* monoclinic Ta3NbV4O20 in Pm: r²SCAN shifted to the HSE06 gap long-wavelength refractive index 2.06, optical permittivity ε_opt 4.23, refractive index at 589 nm 2.15, long-wavelength birefringence 0.021, birefringence (λ = 589 nm) 0.021, Abbe value 16
* tetragonal BiOAt in P4/nmm: r²SCAN shifted to the HSE06 gap with spin–orbit coupling long-wavelength refractive index 3.28, optical permittivity ε_opt 10.8, refractive index at 589 nm 3.49, long-wavelength birefringence 0.501, birefringence (λ = 589 nm) 0.029, photon energy at which the direct absorption coefficient reaches 1 μm⁻¹ 0.86 eV
* monoclinic Na3ScRh2O6 in C2/m: r²SCAN shifted to the HSE06 gap long-wavelength refractive index 2.13, optical permittivity ε_opt 4.53, refractive index at 589 nm 2.20, long-wavelength birefringence 0.217, birefringence (λ = 589 nm) 0.251, Abbe value 20
* cubic LiNbRhIn in F-43m: r²SCAN shifted to the HSE06 gap long-wavelength refractive index 4.77, optical permittivity ε_opt 22.7, refractive index at 589 nm 7.17, photon energy at which the direct absorption coefficient reaches 1 μm⁻¹ 1.47 eV, calculated absorption onset energy minus bandgap 0.37 eV, photon energy at which the direct absorption coefficient reaches 10 μm⁻¹ 1.73 eV
* MgTi4(PO4)6 in R-3: r²SCAN shifted to the HSE06 gap long-wavelength refractive index 1.82, optical permittivity ε_opt 3.31, refractive index at 589 nm 1.87, long-wavelength birefringence 0.020, birefringence (λ = 589 nm) 0.025, Abbe value 25
* monoclinic CsNbOCl4 in C2: r²SCAN+rVV10 shifted to the HSE06 gap long-wavelength refractive index 1.93, optical permittivity ε_opt 3.72, refractive index at 589 nm 2.00, long-wavelength birefringence 0.108, birefringence (λ = 589 nm) 0.148, Abbe value 18
* cubic lithium zinc antimonide (LiZnSb) in F-43m: r²SCAN shifted to the HSE06 gap long-wavelength refractive index 3.40, optical permittivity ε_opt 11.6, refractive index at 589 nm 4.35, photon energy at which the direct absorption coefficient reaches 1 μm⁻¹ 1.62 eV, calculated absorption onset energy minus bandgap 0.21 eV, photon energy at which the direct absorption coefficient reaches 10 μm⁻¹ 2.20 eV
* orthorhombic LiCu2O2 in Pnma: r²SCAN shifted to the HSE06 gap long-wavelength refractive index 2.37, optical permittivity ε_opt 5.61, refractive index at 589 nm 2.55, long-wavelength birefringence 0.285, birefringence (λ = 589 nm) 0.390, photon energy at which the direct absorption coefficient reaches 1 μm⁻¹ 2.60 eV
* triclinic C16H28N2O16S2 in P-1: r²SCAN+rVV10 shifted to the HSE06 gap long-wavelength refractive index 1.68, optical permittivity ε_opt 2.83, refractive index at 589 nm 1.72, long-wavelength birefringence 0.273, birefringence (λ = 589 nm) 0.312, Abbe value 25
* NaLiHfCl6 in P-31c: r²SCAN+rVV10 shifted to the HSE06 gap long-wavelength refractive index 1.78, optical permittivity ε_opt 3.17, refractive index at 589 nm 1.81, long-wavelength birefringence 0.007, birefringence (λ = 589 nm) 0.007, Abbe value 33
* monoclinic Li2CeTmSe4 in P2/m: r²SCAN shifted to the HSE06 gap long-wavelength refractive index 2.28, optical permittivity ε_opt 5.21, refractive index at 589 nm 2.38, long-wavelength birefringence 0.096, birefringence (λ = 589 nm) 0.118, photon energy at which the direct absorption coefficient reaches 1 μm⁻¹ 2.65 eV
* TiTe3O8 in Ia-3: r²SCAN shifted to the HSE06 gap long-wavelength refractive index 2.20, optical permittivity ε_opt 4.83, refractive index at 589 nm 2.28, Abbe value 20, photon energy at which the direct absorption coefficient reaches 1 μm⁻¹ 4.15 eV, calculated absorption onset energy minus bandgap 0.02 eV [observed: refractive index 2.34 (winstanleyite, at 589 nm)]
* monoclinic Na2GeSe3 in P2_1/c: r²SCAN+rVV10 shifted to the HSE06 gap long-wavelength refractive index 2.29, optical permittivity ε_opt 5.26, refractive index at 589 nm 2.46, long-wavelength birefringence 0.087, birefringence (λ = 589 nm) 0.085, photon energy at which the direct absorption coefficient reaches 1 μm⁻¹ 2.77 eV
* monoclinic Tl2CdNpS4 in P2/m: r²SCAN+rVV10 shifted to the HSE06 gap long-wavelength refractive index 2.76, optical permittivity ε_opt 7.64, refractive index at 589 nm 3.10, long-wavelength birefringence 0.153, birefringence (λ = 589 nm) 0.181, photon energy at which the direct absorption coefficient reaches 1 μm⁻¹ 1.98 eV
* rhombohedral Ac6TcO12 in R-3: r²SCAN shifted to the HSE06 gap long-wavelength refractive index 2.14, optical permittivity ε_opt 4.57, refractive index at 589 nm 2.19, long-wavelength birefringence 0.071, birefringence (λ = 589 nm) 0.065, photon energy at which the direct absorption coefficient reaches 1 μm⁻¹ 1.63 eV
* KSbI4 in C2/m: r²SCAN shifted to the HSE06 gap with spin–orbit coupling long-wavelength refractive index 2.47, optical permittivity ε_opt 6.09, refractive index at 589 nm 2.92, long-wavelength birefringence 0.134, birefringence (λ = 589 nm) 0.285, photon energy at which the direct absorption coefficient reaches 1 μm⁻¹ 1.94 eV
* triclinic Tl2PbUBr8 in P-1: r²SCAN+U shifted to the HSE06 gap long-wavelength refractive index 1.95, optical permittivity ε_opt 3.80, refractive index at 589 nm 2.02, long-wavelength birefringence 0.121, birefringence (λ = 589 nm) 0.146, photon energy at which the direct absorption coefficient reaches 1 μm⁻¹ 3.04 eV
* orthorhombic Li2AgSnF8 in Cmmm: r²SCAN shifted to the HSE06 gap long-wavelength refractive index 1.57, optical permittivity ε_opt 2.48, refractive index at 589 nm 1.64, long-wavelength birefringence 0.272, birefringence (λ = 589 nm) 0.409, photon energy at which the direct absorption coefficient reaches 1 μm⁻¹ 3.08 eV
* half-Heusler ScPdBi in F-43m: r²SCAN shifted to the HSE06 gap with spin–orbit coupling long-wavelength refractive index 4.68, optical permittivity ε_opt 21.9, refractive index at 589 nm 4.40, photon energy at which the direct absorption coefficient reaches 1 μm⁻¹ 0.56 eV, calculated absorption onset energy minus bandgap 0.29 eV, photon energy at which the direct absorption coefficient reaches 10 μm⁻¹ 0.98 eV
* tetragonal K7O2I2Cl in I4/mmm: r²SCAN+rVV10 shifted to the HSE06 gap long-wavelength refractive index 1.67, optical permittivity ε_opt 2.77, refractive index at 589 nm 1.71, long-wavelength birefringence 0.010, birefringence (λ = 589 nm) 0.009, photon energy at which the direct absorption coefficient reaches 1 μm⁻¹ 2.60 eV
* trigonal Sr2SeAt2 in P-3m1: r²SCAN shifted to the HSE06 gap with spin–orbit coupling long-wavelength refractive index 2.14, optical permittivity ε_opt 4.56, refractive index at 589 nm 2.26, long-wavelength birefringence 0.012, birefringence (λ = 589 nm) 0.017, Abbe value 11
* monoclinic Sr4BiAsI2 in P2/m: r²SCAN shifted to the HSE06 gap with spin–orbit coupling long-wavelength refractive index 2.47, optical permittivity ε_opt 6.13, refractive index at 589 nm 2.80, long-wavelength birefringence 0.043, birefringence (λ = 589 nm) 0.199, photon energy at which the direct absorption coefficient reaches 1 μm⁻¹ 1.51 eV
* monoclinic HoIBr2 in C2/m: r²SCAN+rVV10 shifted to the HSE06 gap long-wavelength refractive index 1.95, optical permittivity ε_opt 3.79, refractive index at 589 nm 2.00, long-wavelength birefringence 0.065, birefringence (λ = 589 nm) 0.079, Abbe value 22
* triclinic BaHfSe3 in P-1: r²SCAN+rVV10 shifted to the HSE06 gap long-wavelength refractive index 3.09, optical permittivity ε_opt 9.53, refractive index at 589 nm 2.49, long-wavelength birefringence 0.550, birefringence (λ = 589 nm) 1.103, photon energy at which the direct absorption coefficient reaches 1 μm⁻¹ 0.65 eV